Simulation summary

Compound; Space group; Case; Functional; Remark; Result
the reaction Ru(EtCp)(dmpd)* → Ru(EtCp)* + dmpd* on Ru(0001) precovered with 5.0 H per nm²; -; 1.59 nm² cell, dmpd: 2,4-dimethylpentadienyl; harmonic transition-state theory on r²SCAN+rVV10//rev-vdW-DF2; "the same calculation in rev-vdW-DF2 missed its lab check on clean surfaces' barriers; the search may have missed a lower arrangement of the layer; DFT didn't follow the whole path; may be too fast, as any rise to the separated fragments isn't counted"; "log10 of the forward rate constant in s⁻¹ at 200 °C 7.0; log10 of the forward rate constant in s⁻¹ at 300 °C 8.1; log10 of the forward rate constant in s⁻¹ at 400 °C 8.8"
amorphous InGaZnO₄ cooled from the melt at 3 K/ps; -; "H atom (of a hydroxyl; nearest O at 1.021 and 1.49 Å; its O has In at 2.19 Å (which has 6 O), In at 2.21 Å (6 O), In at 2.26 Å (6 O)) at interstitial H (charge +1; as a hydroxyl; nearest metals Ga at 2.5 Å, Ga at 2.6 Å, In at 2.6 Å, In at 2.7 Å and In at 2.7 Å)"; DFT (r2SCAN); "such values missed their lab check, which had only other elements; a learned potential made the glass"; "²H QCC (C_Q) 0.145 MHz; η (EFG) 0.08"
magnesium monoxide; Fm3̄m; Zr dopant on a Mg site, charge +2, no free-carrier scattering, 1e20 defects/cm³; r²SCAN + T-matrix and Boltzmann transport; "this method missed its lab check on dopants that give free carriers; the defect's scattering is probably a little low"; "average inverse phonon lifetime due to defects at 2 THz 0.65 ns⁻¹; average inverse phonon lifetime due to defects at 3 THz 4.1 ns⁻¹; average inverse phonon lifetime due to defects at 4 THz 27 ns⁻¹; average inverse phonon lifetime due to defects at 6 THz 180 ns⁻¹; average inverse phonon lifetime due to defects at 8 THz 100 ns⁻¹; average inverse phonon lifetime due to defects at 12 THz 190 ns⁻¹"
SiMe3(NMe2) adsorbed on bare Cu2O(111); -; coverage 0.81 per nm², intact; r²SCAN+rVV10; the surface is metastable, as it has a lower form; "d_min(N_ads-Cu_surf) 1.97 angstrom; maximum adsorption-induced Si–N bond length change 0.102 angstrom; maximum adsorption-induced C–N bond length change 0.045 angstrom; maximum adsorption-induced Si–C bond length change -0.014 angstrom"
W(110) (clean surface); -; "triethylaluminium adsorbed on a full inhibitor layer of (dimethylamino)trimethylsilane (bound by SiMe3(NMe2) → SiC5H14N* + ½ H2; 2.0 per nm²), 1.48 nm² cell"; transition-state theory on r²SCAN+rVV10; "not checked against measurements; with estimated vibrations"; "Arrhenius parameter Ea of molecular desorption at 250 °C 0.56 eV; log10(ν_des / s⁻¹) for desorption of the intact molecule at 250 °C 17.5; common logarithm of k_des in s⁻¹ for the molecularly adsorbed species leaving intact at 150 °C 10.8; common logarithm of k_des in s⁻¹ for the molecularly adsorbed species leaving intact at 250 °C 12.1; common logarithm of k_des in s⁻¹ for the molecularly adsorbed species leaving intact at 350 °C 13.0"
amorphous indium gallium zinc oxide with an atomic ratio of In:Ga:Zn = 1:3:2; -; "O atom (neighbours Ga at 1.92 Å (which has 4 O), Ga at 1.94 Å (4 O), Zn at 2.00 Å (4 O), In at 2.27 Å (5 O); 2.62 Å from the defect) at an O vacancy holding one H (charge +1; as H on metal; the missing O was bonded to 2 In, 1 Ga and 1 Zn; nearest metals Ga at 1.7 Å, In at 2.1 Å, In at 2.6 Å, Zn at 2.6 Å and Ga at 3.7 Å)"; HSE06 ΔSCF on r²SCAN geometries; "not checked against measurements; a learned potential made the glass; without the cell's charged background, about 0.2 eV higher per unit of positive charge"; O 1s chemical shift in binding energy, referenced to the average of all O sites in the defect-free film 1.04 eV
argutite (germanium(IV) oxide); -; defect pair of a Ge monovacancy and an interstitial H atom, charge -2, spin 1/2, about Cs symmetry, nucleus: O with 3 Ge at 1.87 to 1.91 Å, 2.66 Å from the atom with the most spin, mean of 2 alike; DD-PBE0 on HSE06 geometries; -; "isotropic ¹⁷O HFCC -4.03 MHz; uniaxial hyperfine constant b of the oxygen-17 nucleus (A∥ = a + 2b) -3.76 MHz; nuclear quadrupole coupling constant of ¹⁷O 7.65 MHz; Voronoi spin population of the atom 0.018 electrons"
short-circuited VN/o-HfO₂/VN heterostructure (polar Pca2_1 phase, V-terminated electrodes, all layers (111)-oriented); -; 6 cation planes thick, rock-salt VN strained to fit the film, abrupt single-domain model, polarization counted from cubic fluorite, at the interface that the polarization points toward; r²SCAN+rVV10; "not checked against measurements; the electrode is strained by up to 7.3%; an electrode reconstructed"; "N_contacts/A for O(film)–V(electrode) 17.8 per nm²; shortest O(film)–V(electrode) distance 2.06 angstrom; average O–V contact length (O in the film, V in the electrode) 2.18 angstrom; N_contacts/A for Hf(film)–V(electrode) 37.9 per nm²; shortest Hf(film)–V(electrode) distance 2.69 angstrom; average Hf–V contact length (Hf in the film, V in the electrode) 3.25 angstrom"
the aqueous oxidation of the In-N bond of In(OH)2(H2O)-NH2 (a cluster model of InN) by H2O2; -; 3 further explicit waters, etchant at 1 mol/L, multistep oxidation; LC-ωPBE-D3(BJ)/SMD//B3LYP-D4; "this method missed its lab check; the change with temperature is unreliable; the metal has fewer neighbors than in many solids, so may react far more easily than its film; the metal may hold too few waters; ωB97M-V's barriers on metals are below measured ones"; per-bond log10 TST rate (rate in s⁻¹) for 1 M etchant at T = 80 °C -13.3
bare Ru(0001) versus methylated amorphous SiO2 (a model of SiOCH), with 2.8 Si-CH3 and 1.4 OH per nm²; -; "initial uptake of tricarbonyl(1,3-cyclohexadiene)ruthenium after the inhibitor aniline (100 Pa; a layer with a one-molecule gap in each cell wherever it stays), precursor at 10 Pa"; transition-state theory on rev-vdW-DF2//r²SCAN+rVV10 (no better than guessing on published processes); "this method missed its lab check on sticking probabilities; first steps on ideal surfaces, not a film's selectivity; one patch of a glass that a learned potential made; the limits are for a further step that takes 1 s or no time; the slab may have a lower form; this approach missed its lab check on selectivity; uptake on Ru(0001) may be too high; uptake on SiOCH is rough"; "lower bound on the uptake rate on Ru(0001) relative to that on SiOCH at 150 °C, as log10 15.1; lower bound on the uptake rate on Ru(0001) relative to that on SiOCH at 250 °C, as log10 13.5; lower bound on the uptake rate on Ru(0001) relative to that on SiOCH at 350 °C, as log10 12.4; upper limit of the common logarithm of the uptake rate on Ru(0001) divided by that on SiOCH, 150 °C 17.6; upper limit of the common logarithm of the uptake rate on Ru(0001) divided by that on SiOCH, 250 °C 15.3; upper limit of the common logarithm of the uptake rate on Ru(0001) divided by that on SiOCH, 350 °C 13.7"
clean Cu(111) vs. SiOCH modelled as methylated a-SiO₂ with 2.8 Si-CH₃/nm² and 1.4 OH/nm²; -; initial uptake of tetrakis(dimethylamido)zirconium with no inhibitor, precursor at 10 Pa; transition-state theory on rev-vdW-DF2//r²SCAN+rVV10 (no better than guessing on published processes); "this method missed its lab check on sticking probabilities; first steps on ideal surfaces, not a film's selectivity; one patch of a glass that a learned potential made; the slab may have a lower form; this approach missed its lab check on selectivity; uptake on Cu(111) may be too high; uptake on SiOCH may be too high"; "log10 of the uptake rate ratio of Cu(111) to SiOCH at 150 °C -0.1; log10 of the uptake rate ratio of Cu(111) to SiOCH at 250 °C -1.1; log10 of the uptake rate ratio of Cu(111) to SiOCH at 350 °C -2.2"
diamond cubic elemental silicon; -; interstitial Fe atom, charge +1, 3 unpaired electrons; hybrid DFT (HSE06); "its small supercell probably lowers the symmetry; rough, as its electronic state depends on the k-points"; "d(Fe–Si) for the 5th nearest Si atom 2.65 angstrom; bond-stretching force constant k between Fe and its 5th closest Si atom 1.3 eV/Å²; iron–silicon separation for the 6th to 7th closest neighbouring silicon atoms 2.68 angstrom; bond-stretching force constant k between Fe and its 6th through 7th closest Si atoms 1.2 eV/Å²; iron–silicon separation for the 8th to 10th closest neighbouring silicon atoms 2.81 angstrom; bond-stretching force constant k between Fe and its 8th through 10th closest Si atoms 1.3 eV/Å²"
gas-phase ionizing electron–(SiF₃)₂O collision yielding F + SiF₃OSiF₂⁺ + 2e with the ion in a rearranged structure; -; parent molecule: hexafluorodisiloxane; B2GP-PLYP-D3(BJ)//ωB97X-D3(BJ); not checked against measurements; thermochemical onset at 0 K 15.35 eV
Sc-for-Hf substitution at the (100)-plane 180° ferroelectric domain wall in o-phase (Pca2_1) Hf₀.₅Zr₀.₅O₂; -; with the tetragonal pattern reversed and the polar layers in register, cations ordered in planes that alternate along c, charge -1, defect at (0, 0, 0) of the non-polar parent's cell, one defect per 51 Å² of wall; r²SCAN+rVV10; -; "shortest Sc bond length at the most stable site at the domain wall 2.04 angstrom; Sc Bader charge at the energetically favored wall site 2.12 e; min. Sc bond length (preferred domain) 2.05 angstrom; q_Bader(Sc) in the preferred domain 2.14 e"
aqueous [Au(CH3N5)(OH)(H2O)2]²⁺; -; "square planar, singlet, ligand bound by 1 ring N, protonated at ring N; ligand, in any protonation state: 5-aminotetrazolate"; ωB97M-V/SMD//B3LYP-D4 with no outer waters; -; "E(HOMO) -10.268 eV; LUMO energy (may be a diffuse state) -1.924 eV; ΔG_solv (implicit solvent) -907.0 kJ/mol; dipole moment relative to the centre of mass 4.70 D"
Mg-Ge co-doped wurtzite GaN with 25% Mg and 25% Ge on the cation sites; -; stress-free, one quasi-random Ga24Mg12Ge12N48 cell; r²SCAN+rVV10; -; "V/N_cation 23.09 Å^3; c/a lattice parameter ratio 1.615; mean wurtzite u value 0.3785"
clean GaAs(001)-(2×4)β2; -; neutral Si atom on Ga's site, 2.55 nm² cell; HSE06-D3(BJ)//r²SCAN+rVV10; "r2SCAN+rVV10 missed its lab check; includes a rearrangement of the surface; the reference has a trapped carrier, so it depends on that one's depth"; layer-6-to-layer-4 segregation energy, negative values favour segregation -0.24 eV
elementary step CH₃CH₂OH* → CH₃CH₂O* + H* on Cl-covered Rh(111) with 6.0 preadsorbed Cl atoms per nm²; -; 1.01 nm² cell; harmonic transition-state theory on RPBE//rev-vdW-DF2; any barrier to entering the layer is left out; common logarithm of the reaction probability per surface collision from the gas phase at 300 °C, layer blocking not included -13.1
single gas-phase pair of neutral Mg and Mn atoms; -; lowest electronic state found, head-on collision, by centre-of-mass energy; scalar-relativistic PBE0; not checked against measurements; "internuclear separation at closest approach for E = 1 eV 2.334 angstrom; internuclear separation at closest approach for E = 3 eV 1.898 angstrom; internuclear separation at closest approach for E = 10 eV 1.478 angstrom; internuclear separation at closest approach for E = 30 eV 1.170 angstrom; internuclear separation at closest approach for E = 100 eV 0.891 angstrom; internuclear separation at closest approach for E = 300 eV 0.637 angstrom"
Ge-doped polar orthorhombic Hf₀.₅Zr₀.₅O₂ (Pca2₁) with Ge on 6.25% of cation sites; -; (111) film at +2% biaxial strain, one quasi-random Hf15Zr15Ge2O64 cell, single domain, axis 1 the long one and 3 along the polarization as counted from fluorite; DFT (r2SCAN); "not checked against measurements; functionals disagree widely"; d33,eff of a clamped film along the film normal -0.52 pm/V
the gas-phase dissociation Hf(OMe)4(CO) → Hf(OMe)3(CO) + OCH3; -; -; ωB97M-V//ωB97X-D3(BJ); not checked against measurements; bond dissociation energy (BDE) at 0 K 4.51 eV
moly disilicide; I4/mmm; unsupported Ø 1.65 nm nanowire with [100] axial orientation, made, 51 atoms per repeat, as Mo17Si34; DFT (r2SCAN); "magnetic here, unlike the bulk, perhaps spuriously; functionals differ widely on its moments; its moments gain little, and may vanish with more k-points; another spin state competes"; "largest atomic moment, m_max 0.67 μB; min. on-site moment μ_min (negative if antiparallel to μ_max) -0.02 μB; signed sum of atomic magnetic moments in the 51-atom cell 1.40 μB"
gaseous Ag(hfac)(PF3); -; hfac: hexafluoroacetylacetonato; PBE0-D3(BJ); -; "d(Ag-O), centre to ligand 2.188 angstrom; d(Ag-P), centre to ligand 2.264 angstrom; IAO partial charge of the central Ag atom 0.65 e; QTAIM charge on the central Ag 0.58 e"
amorphous Si3N4 with 4.3 NH2 and 4.3 NH per nm²; -; reaction N-H* + Mo(NMe2)4 → N-Mo(NMe2)3* + HNMe2 (Mo(NMe2)4 = tetrakis(dimethylamido)molybdenum), 1.16 nm² cell; r²SCAN+rVV10; "this method missed its lab check on barriers; its edge-sharing tetrahedra may be unusually reactive; one patch of a glass that a learned potential made; the slab has a lower form"; ΔETS (vs. separated reactants) -0.12 eV